| Compound | Space group | Case | Functional | Remark | Stored defect energy after relaxation [eV] |
|---|---|---|---|---|---|
| GaSb (gallium antimonide) | F-43m, no. 216 | struck Sb lattice atom, bonded to 4 Ga, 144-atom cell at 0 K, kicked about 3° off [100], 52° from pointing at a bonded neighbour, on a line that passes 2.0 Å from the Ga atom 4.7 Å ahead, one trajectory after a recoil of 13.1 eV | RPBE on r2SCAN geometries | not checked against measurements; the atoms were still rearranging at a trajectory's end | 1.26 |
| Si2N2O | - | recoiling N atom, sinoite structure, axes c < b < a, bonded to 3 Si, 200-atom cell at 0 K, kicked about 3° off the line of one of its bonds, away from that neighbour, 60° from pointing at a bonded neighbour, 14° from the c axis, on a line that passes 1.1 Å from the N atom 2.5 Å ahead, one trajectory after a recoil of 15.7 eV | DFT (r2SCAN) | not checked against measurements | 8.76 |